| crystal | case | theory | remark | result |
|---|---|---|---|---|
| O-vacancy defect near the interface of an amorphous HfO2 film on amorphous InGa3Zn2O8 | 2.0 Å into the amorphous HfO2 from interface 1 | HISS | one site in one model; one charge is only metastable; the same calculation in HSE06 missed its lab check | +1/0 trap level above the valence band edge of amorphous InGa3Zn2O8 4.80 eV |
| O-vacancy defect near the interface of an amorphous Al2O3 film on amorphous InGa3Zn2O8 | 1.9 Å into the amorphous Al2O3 from interface 1, at a site bonded to 2 Al + 1 Ga | HISS | one site in one model; one charge is only metastable; a nearby site is lower; a lower state of another sort isn't counted; a lower structure may be missing; the same calculation in HSE06 missed its lab check | +2/+1 trap level above the valence band edge of amorphous InGa3Zn2O8 4.08 eV; +2/0 trap level above the valence band edge of amorphous InGa3Zn2O8 3.87 eV |